Computed values

C8H7BrClNO (P21/c) by r2SCAN+rVV10 => field gradient Vzz (O) -14.6 ×10²¹ V/m², field gradient's asymmetry (O) 0.32, quadrupole coupling size (O) 9.05 MHz, highest NQR line (O) 2.66 MHz, field gradient Vzz (N) -7.10 ×10²¹ V/m², field gradient's asymmetry (N) 0.44